Crystal, Symmetry, System, Functional, Remark, Result
β-Si3N4(0001) surface with 6.0 F atoms and 6.0 NH groups per nm², -, "etch step (*N)2(*NH)SiF + H2O(g) → (*N)2SiF(OH)···*NH2 (H2O adding across the Si-N back bond (to *NH)), simulation cell of 1.50 nm²", HSE06-D3(BJ)//r2SCAN+rVV10 with a CCSD(T) cluster correction, not checked against measurements, E_ads of the reactant (negative if bound) -0.36 eV; reaction energy from separated reactants to product 0.70 eV
the reaction Ir(MeCp)(chd)* + O* → Ir(cyclo[C(CH2)CHCHCHCH])(chd)* + OH* on Ir(111) precovered with 5.0 O per nm², -, "1.61 nm² cell, chd: 1,3-cyclohexadiene", r2SCAN+rVV10//rev-vdW-DF2, the same calculation in rev-vdW-DF2 missed its lab check on clean surfaces' barriers; the clean surface's cell may differ in width, "TS energy shift, covered minus clean surface, gas-referenced 0.28 eV"
OsCl → Os + Cl (gas phase), -, -, CCSD(T)//ωB97X-D3(BJ), "not checked against measurements; includes a large, rough spin-orbit shift", D_0 3.38 eV
aqueous equilibrium [Pb(H2O)6]²⁺ + C2H4O7P2⁴⁻ ⇌ [Pb(C2H4O7P2)(H2O)]²⁻ + 5 H2O, -, "ligand, in any protonation state: 1-hydroxyethane-1,1-diphosphonate", ωB97M-V/SMD//B3LYP-D4 with 12 explicit outer waters, this method missed its lab check; the method's mean absolute error on like measurements is 1.8 log units, log stability constant (log₁₀ K) at 25 °C 17.3; ΔrG° at 25 °C -98.6 kJ/mol
Mg5Tl2, Ibam, "r2SCAN structure, axes c < a < b", HSE06 + Boltzmann transport with a constant mean free path, the same calculation in r2SCAN missed its lab check, "295 K Hall concentration (unsigned, from the mean Hall coefficient) 7.41 ×10²² cm⁻³; Hall mobility at 295 K divided by the mean free path in nm 0.516 cm²/Vs"
gas-phase ion-pair formation e⁻ + SiMe(OH)3 → Si(OH)3⁺ + CH3⁻ + e⁻, -, -, r2SCAN-D4//ωB97X-D3(BJ), not checked against measurements, 0 K thermochemical limit for the reaction 10.78 eV
gaseous TaCl3, -, name: tantalum trichloride, ωB97M-V//ωB97X-D3(BJ), a ground state's spin is unsure; spin-contaminated, electronic energy difference (triplet minus singlet) 0.10 eV
a-In-Ga-O (cation ratio In:Ga = 1:5), -, "O atom (bonded to 3 Ga; 3.00 Å from the defect) at an O vacancy holding one H (charge +1; as H on metal; the missing O was bonded to 3 Ga; nearest metals Ga at 2.0 Å, Ga at 2.2 Å, Ga at 2.7 Å, Ga at 3.0 Å and Ga at 3.3 Å)", HSE06 on r2SCAN geometries, such values missed their lab check; a learned potential made the glass; includes a lasting rearrangement of the glass, NQCC C_Q for ¹⁷O 5.69 MHz
second transition state for Ge–Si bond cleavage by aqueous F⁻ in the SiGe cluster model Ge(SiH3)(OH)2-SiH3, -, "2 further explicit waters, etchant at 1 mol/L, associative path; at this point: Ge-Si breaks", ωB97M-V/SMD//B3LYP-D4, -, Wiberg bond index (WBI) for the Ge-Si bond to the departing group 0.08; q_IAO(central Ge) 1.33 e; IAO atomic charge on the departing Si atom -0.30 e
L12 TaRh3, -, -, HSE06 hybrid DFT, not checked against measurements, "resistivity–mean free path product, constant-λ approximation 11.4 ×10⁻¹⁶ Ω m²"
gaseous SiF4(py)⁺, -, "doublet, in loosely held pieces, cation of: tetrafluoro(pyridine)silicon", ωB97X-D3(BJ), -, zero-point energy EZP 2.749 eV
gas-phase reaction VOCl3 + H2O → VOCl2(OH) + HCl, -, -, transition-state theory on r2SCAN-D4//PBE0-D3(BJ), not checked against measurements; the barrier from the reactants' complex may be much higher, "log10(k′/s⁻¹), with k′ the pseudo-first-order rate constant at 100 Pa co-reactant and 200 °C -2.3; log10(k′/s⁻¹), with k′ the pseudo-first-order rate constant at 100 Pa co-reactant and 300 °C -1.4; log10(k′/s⁻¹), with k′ the pseudo-first-order rate constant at 100 Pa co-reactant and 400 °C -0.7"
amorphous SiO2 with 4.1 OH per nm², -, "trichloro(cyclopentadienyl)hafnium adsorbed, 1.45 nm² cell, gas at 10 Pa", transition-state theory on optB88-vdW//r2SCAN+rVV10, not checked against measurements; one patch of a glass that a learned potential made; the slab has a lower form, "lg θeq for molecular adsorption at 250 °C, with no reactions considered -5.3"
"unsupported 12-cation-layer slab model of the (10-10) surface of α-Al2O3 (corundum, R-3c)", -, "Miller indices based on a 4.8 × 4.8 × 13.0 Å unit cell, relaxed in-plane lattice constants, areas taken before relaxation, unpassivated", r2SCAN+rVV10, not checked against measurements, "avg. cation Bader charge, cation layer no. 1 from surface, avg. of both faces 2.49 e; avg. cation Bader charge, cation layer no. 2 from surface, avg. of both faces 2.51 e; avg. cation Bader charge, cation layer no. 3 from surface, avg. of both faces 2.51 e; avg. cation Bader charge, cation layer no. 4 from surface, avg. of both faces 2.52 e; avg. cation Bader charge, cation layer no. 5 from surface, avg. of both faces 2.52 e; avg. cation Bader charge, cation layer no. 6 from surface, avg. of both faces 2.52 e"
the reaction Ni(CH2CHCH2)2(g) + H2(g) → Ni(s) + 2 CH3CHCH2(g), -, -, rev-vdW-DF2, "this method missed its lab check, putting depositions too far uphill", "E_elec(products) − E_elec(reactants) -1.65 eV; free energy change of the reaction at 200 °C, 1 bar of each gas -1.72 eV; free energy change of the reaction at 300 °C, 1 bar of each gas -1.77 eV; free energy change of the reaction at 400 °C, 1 bar of each gas -1.82 eV"
a-In-Zn-O (cation ratio In:Zn = 5:1), -, "O atom (bonded to 3 In and 1 Zn; 3.29 Å from the defect) at an O vacancy (charge +2; the missing O was bonded to 2 In and 1 Zn; nearest metals In at 1.9 Å, Zn at 2.0 Å, In at 2.2 Å, In at 3.0 Å and In at 3.2 Å)", HSE06 on r2SCAN geometries, such values missed their lab check; a learned potential made the glass; the structure isn't a minimum in HSE06, NQCC C_Q for ¹⁷O 2.57 MHz
model 2 of the SiO2/Si(001) interface, -, O atom (bonded to 2 Si at 1.62 to 1.73 Å with an angle of 126°; 2.3 Å from the defect's centre; 0.4 Å into the Si from the interface) at interstitial H (charge -1; 2.5 Å into the Si from the interface) in a stack, PBEsol ΔSCF on HSE06 geometries, atoms' shifts narrowly missed their lab check; one small model of the interface, O 1s binding energy shift with respect to the same atom without the defect -0.97 eV; initial-state component of the O 1s CLS vs. the same atom in the defect-free cell -0.80 eV; final-state contribution to the O 1s core-level shift relative to the same atom without the defect -0.17 eV
yttrium nickel arsenide Y2Ni12As7, P-6, r2SCAN-optimized geometry, HSE06 hybrid DFT, -, G/A (ballistic) across (0001) 0.410 ×10¹⁵ S/m²; G/A (ballistic) across (10-10) 0.186 ×10¹⁵ S/m²; G/A (ballistic) across (11-20) 0.187 ×10¹⁵ S/m²; G/A (ballistic) across (10-11) 0.389 ×10¹⁵ S/m²
a shorted capacitor of wurtzite AlN (0001) between Co-ended CoAl(001) electrodes, -, "8 cation planes thick, CsCl-type CoAl strained to fit the film, abrupt single-domain model", spin-polarized r2SCAN+rVV10 on geometries relaxed without spin, the same calculation in HSE06 missed its lab check, electron barrier Φe at the interface with negative bound polarization charge 3.09 eV; electron barrier Φe at the interface with positive bound polarization charge 2.56 eV; Schottky barrier for holes ΦBp (P away from the contact) 1.82 eV; Φp (P pointing toward the interface) 2.35 eV
gas-phase silylation reaction AlH(CH3)2 + Si2H6 → AlH(SiH3)(CH3) + SiH3CH3, -, -, PW6B95-D3(BJ)//ωB97X-D3(BJ), not checked against measurements, ΔHr(T = 298 K) 1.4 kJ/mol
"hydroxylated monoclinic HfO2(-111), with 2.3 terminal OH and 2.3 bridging OH per nm²", -, "C atom (in C9H17HfN2O3; bonded to H, 2 C and Hf; one of 5 alike) of the adsorbed product of the step O-Hf(C5H5)(NMe2)2* + O3 → O-Hf(C5H5)(NMe2)(NMeCH2-OOOH)* (earlier: HfCp(NMe2)3 binds at O-H and loses NMe2 as HNMe2), coverage 0.76 per nm²", HSE06 ΔSCF on r2SCAN+rVV10 geometries, "its lab check passed, but had no case like this; the product may have lower forms", binding energy Eb of the carbon 1s level with respect to the vacuum level of the surface without adsorbates (calibrated to one measured line) 289.78 eV
intermetallic RhIn3, P4_2/mnm, r2SCAN-optimized geometry, r2SCAN with spin–orbit coupling, -, G/A (ballistic) across (001) 0.210 ×10¹⁵ S/m²; G/A (ballistic) across (100) 0.168 ×10¹⁵ S/m²; G/A (ballistic) across (110) 0.160 ×10¹⁵ S/m²; G/A (ballistic) across (101) 0.184 ×10¹⁵ S/m²; G/A (ballistic) across (111) 0.179 ×10¹⁵ S/m²
gaseous TaCl4(O2CH)⁺, -, "doublet, cation of: tetrachloro(formato)tantalum", ωB97X-D3(BJ), -, most positive spin population of an individual chlorine atom from Hirshfeld analysis 0.56; Hirshfeld spin population on the formato ligand 0.00
diamond cubic Si, Fd-3m, "Mo on Si's site, net spin 2 μB at charge 0 and 1 μB at charge -1", HISS, one charge would lose its carrier to a band; such values missed their lab check, "vertical optical emission energy, defect to valence band, charge -1 before capture 1.38 eV"
amorphous HfO2 on an amorphous SiO2 substrate, -, Si atom (bonded to 4 O at 1.58 to 1.64 Å; 5.3 Å into the amorphous SiO2 from the interface) in a stack, HSE06 ΔSCF, atoms' shifts narrowly missed their lab check; one small model of the interface; the frozen core made Si's shifts 12% too large in test molecules, ΔEB(Si 2p) referenced to the average line position inside the a-SiO2 layer 0.00 eV
"amorphous Ta2O5 with 4.7 OH per nm², carrying the product of O-H* + Ru(dmbd)(CO)3 → O-Ru(CO)3(dmbd·H)*", -, "reaction Ru(CO)3(dmbd·H)* + H2 → RuH(CO)3(dmbd·H)* + H* (with that H on an atom that held the fragment), in-plane cell area 1.27 nm², pressure of the gas 10 Pa", transition-state theory on ωB97M-V//r2SCAN+rVV10, not checked against measurements; one patch of a glass that a learned potential made; the precursor's own reaction is doubtful; the saddle may be that of another motion; the slab has a lower form; with estimated vibrations, "common logarithm of the forward reaction rate coefficient (per second, from the adsorbed state) at 250 °C 1.4"
unimolecular decomposition of the free PbF2 cation to F + PbF⁺, -, -, ωB97M-V//ωB97X-D3(BJ), not checked against measurements, ΔE of dissociation at 0 K 0.51 eV
*CH3CH(CH3)C(CH3)CH3 → *CH3C(CH3)C(CH3)CH3 + *H over Ru(10-11), -, -, harmonic transition-state theory on rev-vdW-DF2, this method missed its lab check on barriers, log10 of the reverse reaction rate per site in s⁻¹ at unit coverages and 300 °C 6.6
monoclinic gallium oxide, -, "Cr substitutional on Ga (CrGa), Ga site in a shell of 6 O, mean radius 2.00 Å, charge states +2 and +1 with net moments of 1 μB and 2 μB respectively, the +2 state being metastable", HISS, may be a broken-symmetry spin state, "configuration coordinate displacement ΔQ for the +2/+1 transition 3.10 amu^½ Å; max. atomic displacement, +2/+1 0.21 Å"
AlF on W(110), -, -, RPBE//rev-vdW-DF2, the same calculation in rev-vdW-DF2 missed its lab check, adsorption energy ΔE_ads (exothermic negative) -2.41 eV; formation energy w.r.t. Al(s) + HF(g) + H2(g) -2.36 eV
bare (111)-oriented aluminum surface, -, "surface Al atom (bonded to 5 Al, and to Cl and Mo of the adsorbate; 1.4 Å above the adsorbate-free surface's top heavy atom; one of 3 alike) beside the adsorbed product of the step MoCl4* → MoCl3* + Cl* (earlier: MoCl5 dissociates at its bond to Cl), surface coverage 0.91 nm⁻²", r2SCAN ΔSCF on r2SCAN+rVV10 geometries, "its lab check passed, but had no case like this; the product may have lower forms", "Al 2p3/2 binding energy (referenced to the Fermi level, calibrated to one measured line) 73.05 eV; Al 2p3/2 relative binding energy (substrate line set to zero) 0.40 eV; initial-state contribution to the substrate-referenced aluminum 2p3/2 binding-energy shift 0.27 eV; final-state term of ΔEB(Al 2p3/2) relative to the substrate peak 0.13 eV"
wurtzite aluminum nitride, -, "complex formed by an O substitutional on N and an Al-site vacancy (ON–VAl), charge -1, spin 1/2, about C1 symmetry, nucleus: Al with 4 N at 1.86 to 1.89 Å, 1.86 Å from the atom with the most spin", r2SCAN on HSE06 geometries, -, e²qQ/h of ²⁷Al 2.65 MHz; atomic spin population (Voronoi partitioning) -0.002 electrons